Calculated properties

| compound | space group | functional | remark | result |
|---|---|---|---|---|
| As3Se4 | C2/m | r2SCAN+rVV10 | elastically unstable | 46 component of the elastic stiffness tensor in Voigt notation -2.7 GPa |
| MnPt₃ | #65 | DFT (r2SCAN) | - | 11 component of the elastic stiffness tensor in Voigt notation 335 GPa; 12 component of the elastic stiffness tensor in Voigt notation 187 GPa; 13 component of the elastic stiffness tensor in Voigt notation 156 GPa; 22 component of the elastic stiffness tensor in Voigt notation 307 GPa; 23 component of the elastic stiffness tensor in Voigt notation 198 GPa; 33 component of the elastic stiffness tensor in Voigt notation 309 GPa |
| MgInAlO₄ | #91 | DFT (r2SCAN) | - | 11 component of the elastic stiffness tensor in Voigt notation 316 GPa; 12 component of the elastic stiffness tensor in Voigt notation 82.0 GPa; 13 component of the elastic stiffness tensor in Voigt notation 156 GPa; 33 component of the elastic stiffness tensor in Voigt notation 220 GPa; 44 component of the elastic stiffness tensor in Voigt notation 120 GPa; 66 component of the elastic stiffness tensor in Voigt notation 41.4 GPa |
| FeCuZn2 | P4/mmm | DFT (r2SCAN) | - | 11 component of the elastic stiffness tensor in Voigt notation 238 GPa; 12 component of the elastic stiffness tensor in Voigt notation 38.6 GPa; 13 component of the elastic stiffness tensor in Voigt notation 119 GPa; 33 component of the elastic stiffness tensor in Voigt notation 164 GPa; 44 component of the elastic stiffness tensor in Voigt notation 84.1 GPa; 66 component of the elastic stiffness tensor in Voigt notation 13.7 GPa |
| BaCaZn | Cmcm | r2SCAN+rVV10 | - | 44 component of the elastic stiffness tensor in Voigt notation 12.5 GPa; 55 component of the elastic stiffness tensor in Voigt notation 16.2 GPa; 66 component of the elastic stiffness tensor in Voigt notation 11.7 GPa |
| LiAg | #141 | DFT (r2SCAN) | elastically unstable | 11 component of the elastic stiffness tensor in Voigt notation 82.9 GPa; 12 component of the elastic stiffness tensor in Voigt notation 22.0 GPa; 13 component of the elastic stiffness tensor in Voigt notation 48.1 GPa; 33 component of the elastic stiffness tensor in Voigt notation 52.7 GPa; 44 component of the elastic stiffness tensor in Voigt notation 26.2 GPa; 66 component of the elastic stiffness tensor in Voigt notation -3.4 GPa |
| RbPrHP₃O₁₀ | #2 | DFT (r2SCAN) | - | 24 component of the elastic stiffness tensor in Voigt notation 9.7 GPa; 25 component of the elastic stiffness tensor in Voigt notation 5.5 GPa; 26 component of the elastic stiffness tensor in Voigt notation -0.3 GPa; 34 component of the elastic stiffness tensor in Voigt notation 12.1 GPa; 35 component of the elastic stiffness tensor in Voigt notation 6.0 GPa; 36 component of the elastic stiffness tensor in Voigt notation 4.3 GPa |
| Mn4FeGa | C2/m | DFT (r2SCAN) | - | 46 component of the elastic stiffness tensor in Voigt notation -4.7 GPa |
| Fe₂Al | #139 | DFT (r2SCAN) | - | 11 component of the elastic stiffness tensor in Voigt notation 193 GPa; 12 component of the elastic stiffness tensor in Voigt notation 143 GPa; 13 component of the elastic stiffness tensor in Voigt notation 111 GPa; 33 component of the elastic stiffness tensor in Voigt notation 228 GPa; 44 component of the elastic stiffness tensor in Voigt notation 112 GPa; 66 component of the elastic stiffness tensor in Voigt notation 112 GPa |
| ZnPdO₃ | #148 | DFT (r2SCAN) | - | 15 component of the elastic stiffness tensor in Voigt notation -22.7 GPa |
| Fe₃TeO₈ | #3 | r2SCAN+U | - | 46 component of the elastic stiffness tensor in Voigt notation 29.3 GPa |
| CaMgGa | #59 | DFT (r2SCAN) | - | 11 component of the elastic stiffness tensor in Voigt notation 46.8 GPa; 12 component of the elastic stiffness tensor in Voigt notation 35.8 GPa; 13 component of the elastic stiffness tensor in Voigt notation 30.5 GPa; 22 component of the elastic stiffness tensor in Voigt notation 68.5 GPa; 23 component of the elastic stiffness tensor in Voigt notation 26.1 GPa; 33 component of the elastic stiffness tensor in Voigt notation 72.5 GPa |
| Fe2Zn | P-3m1 | DFT (r2SCAN) | - | 11 component of the elastic stiffness tensor in Voigt notation 278 GPa; 12 component of the elastic stiffness tensor in Voigt notation 99.7 GPa; 13 component of the elastic stiffness tensor in Voigt notation 58.5 GPa; 33 component of the elastic stiffness tensor in Voigt notation 319 GPa; 44 component of the elastic stiffness tensor in Voigt notation 61.4 GPa; 14 component of the elastic stiffness tensor in Voigt notation -54.2 GPa |
| Sc₈Ag₂Zn | #12 | DFT (r2SCAN) | - | 46 component of the elastic stiffness tensor in Voigt notation -1.1 GPa |
| Pd₂AgAu₈ | #12 | DFT (r2SCAN) | - | 44 component of the elastic stiffness tensor in Voigt notation 39.5 GPa; 55 component of the elastic stiffness tensor in Voigt notation 20.7 GPa; 66 component of the elastic stiffness tensor in Voigt notation 39.1 GPa; 15 component of the elastic stiffness tensor in Voigt notation -11.6 GPa; 25 component of the elastic stiffness tensor in Voigt notation 0.7 GPa; 35 component of the elastic stiffness tensor in Voigt notation 10.1 GPa |
| K₃Cu₃As₂ | #166 | DFT (r2SCAN) | - | 11 component of the elastic stiffness tensor in Voigt notation 45.5 GPa; 12 component of the elastic stiffness tensor in Voigt notation 13.3 GPa; 13 component of the elastic stiffness tensor in Voigt notation 19.7 GPa; 33 component of the elastic stiffness tensor in Voigt notation 53.2 GPa; 44 component of the elastic stiffness tensor in Voigt notation 16.6 GPa; 14 component of the elastic stiffness tensor in Voigt notation -10.7 GPa |
| Sr₂NiIn₂Sn₄ | #139 | DFT (r2SCAN) | - | 11 component of the elastic stiffness tensor in Voigt notation 67.7 GPa; 12 component of the elastic stiffness tensor in Voigt notation 48.8 GPa; 13 component of the elastic stiffness tensor in Voigt notation 37.1 GPa; 33 component of the elastic stiffness tensor in Voigt notation 82.3 GPa; 44 component of the elastic stiffness tensor in Voigt notation 18.0 GPa; 66 component of the elastic stiffness tensor in Voigt notation 14.9 GPa |
| CaMg₄Rh | #51 | DFT (r2SCAN) | - | 11 component of the elastic stiffness tensor in Voigt notation 58.1 GPa; 12 component of the elastic stiffness tensor in Voigt notation 36.1 GPa; 13 component of the elastic stiffness tensor in Voigt notation 29.4 GPa; 22 component of the elastic stiffness tensor in Voigt notation 69.0 GPa; 23 component of the elastic stiffness tensor in Voigt notation 31.3 GPa; 33 component of the elastic stiffness tensor in Voigt notation 67.2 GPa |
| Ba₃In₂WO₉ | #71 | DFT (r2SCAN) | - | 44 component of the elastic stiffness tensor in Voigt notation 77.4 GPa; 55 component of the elastic stiffness tensor in Voigt notation 77.6 GPa; 66 component of the elastic stiffness tensor in Voigt notation 74.6 GPa |
| BaCu₂SnSeS₃ | #1 | r2SCAN+rVV10 | - | 45 component of the elastic stiffness tensor in Voigt notation 0.1 GPa; 46 component of the elastic stiffness tensor in Voigt notation 2.6 GPa; 56 component of the elastic stiffness tensor in Voigt notation 5.0 GPa |
| HfNbGa | #129 | DFT (r2SCAN) | elastically unstable | 11 component of the elastic stiffness tensor in Voigt notation 156 GPa; 12 component of the elastic stiffness tensor in Voigt notation 170 GPa; 13 component of the elastic stiffness tensor in Voigt notation 86.7 GPa; 33 component of the elastic stiffness tensor in Voigt notation 300 GPa; 44 component of the elastic stiffness tensor in Voigt notation 77.2 GPa; 66 component of the elastic stiffness tensor in Voigt notation 122 GPa |
| BaAl4O7 | C2/c | DFT (r2SCAN) | - | 46 component of the elastic stiffness tensor in Voigt notation -0.4 GPa |
| K3Sr2US6 | C2/m | r2SCAN+rVV10 | - | 46 component of the elastic stiffness tensor in Voigt notation 7.5 GPa |
| CaCo₃(P₂O₇)₂ | #14 | r2SCAN+U | - | 46 component of the elastic stiffness tensor in Voigt notation -7.0 GPa |